Simulation summary

With r²SCAN+rVV10, we obtain for an O atom (bonded to C and Si of the surface; accepting an H bond from O) of reacted atomic O (turned into CH3O (with CH3 from the slab, on Si)) on α-cristobalite SiO2(101) with 2.4 OSiMe3 and 2.4 OH per nm² (coverage 0.61 per nm²) (remark: one of several forms of this termination; other products may be lower) a bond length between adsorbate O and surface C of 1.43 angstrom, a bond length between adsorbate O and surface Si of 1.66 angstrom, a H-bond distance as acceptor, measured to the H on the donor O of 1.68 angstrom and a Δz above the uppermost heavy atom of the adsorbate-free surface of -2.1 angstrom.